Within PBEsol on r²SCAN+rVV10 geometries, (001)-oriented polar orthorhombic Hf0.5Zr0.5O2 (space group Pca2_1) between short-circuited titanium-terminated TiN(111) electrodes (8 cation planes thick, ordered alloy, rock-salt TiN strained to fit the film, abrupt single-domain model, polarization counted from cubic fluorite, with La in place of all the outermost cations and 1/2 O removed for each outermost cation at its top interface, polarized toward the top interface) (remark: not checked against measurements; sensitive to spin) is found to have an out-of-plane electric field in the film (negative if it opposes the polarization) of 0.6 MV/cm.
Within LDA on r²SCAN+rVV10 geometries, a wurtzite-type AlN(0001) capacitor with Ti-terminated TiN(111) electrodes at zero bias (8 cation planes thick, rock-salt TiN strained to fit the film, abrupt single-domain model, with 2/3 N added for each outermost cation at its top interface, polarized away from the top interface) (remark: not checked against measurements; an electrode reconstructed) is found to have an out-of-plane electric field in the film (negative if it opposes the polarization) of -3.4 MV/cm.
Within LDA on r²SCAN+rVV10 geometries, an orthorhombic (Pca2_1) HfO2(001) ferroelectric capacitor with V(110) electrodes at zero bias (8 cation planes thick, bcc V strained to fit the film, abrupt single-domain model, polarization counted from cubic fluorite) (remark: not checked against measurements) is found to have an out-of-plane electric field in the film (negative if it opposes the polarization) of -1.1 MV/cm.
Within TASK on r²SCAN+rVV10 geometries, an orthorhombic (Pca2_1) Hf0.5Zr0.5O2(001) ferroelectric capacitor with W(111) electrodes at zero bias (8 cation planes thick, ordered alloy, bcc W strained to fit the film, abrupt single-domain model, polarization counted from cubic fluorite) (remark: not checked against measurements; the electrode is strained by up to 6.7%) is found to have an out-of-plane electric field in the film (negative if it opposes the polarization) of 5.8 MV/cm.
a short-circuited metal-insulator-metal stack (metal: Mo(110), insulator: wurtzite Al0.67Sc0.33N(0001)) (8 cation planes thick, ordered alloy with zigzag chains of the rarer cation, bcc Mo strained to fit the film, single domain, with Mg in place of all the outermost cations at its top interface, polarized away from the top interface) was studied in LDA on r²SCAN+rVV10 geometries (remark: not checked against measurements), where its out-of-plane electric field in the film (negative if it opposes the polarization) equals -1.7 MV/cm.
Within TASK on r²SCAN+rVV10 geometries, a shorted capacitor of polar (Pca21) Hf0.5Zr0.5O2 (001) between Si-ended CoSi2(001) electrodes (8 cation planes thick, ordered alloy, fluorite-type CoSi2 strained to fit the film, abrupt single-domain model, polarization counted from cubic fluorite, with 1/2 O removed for each outermost cation at its top interface, polarized away from the top interface) (remark: not checked against measurements; the electrode is strained by up to 5.1%) is found to have an out-of-plane electric field in the film (negative if it opposes the polarization) of -1.0 MV/cm.
Within LDA on r²SCAN+rVV10 geometries, (001)-oriented polar orthorhombic Hf0.5Zr0.5O2 (space group Pca2_1) between short-circuited oxygen-terminated RuO2(100) electrodes (8 cation planes thick, ordered alloy, rutile RuO2 strained to fit the film, abrupt single-domain model, polarization counted from cubic fluorite, with 1/2 H added for each outermost cation at its top interface, polarized toward the top interface) (remark: not checked against measurements; an electrode reconstructed; sensitive to spin) is found to have an out-of-plane electric field in the film (negative if it opposes the polarization) of -6.9 MV/cm.
Within RPBE on r²SCAN+rVV10 geometries, a shorted capacitor of tetragonal (P4mm) PbTiO3 (001) between SrO-ended SrRuO3(001) electrodes (17 cation planes thick, ending in TiO2, cubic perovskite SrRuO3 strained to fit the film, abrupt single-domain model, with Nb in place of all the outermost cations at its top interface, polarized away from the top interface, reached by spontaneous reversal from the opposite polarity) (remark: not checked against measurements; sensitive to the k-mesh; carriers spilled into the film in r2SCAN+rVV10, so barriers and fields reflect a pinned band edge, not the interface) is found to have an out-of-plane electric field in the film (negative if it opposes the polarization) of -1.8 MV/cm.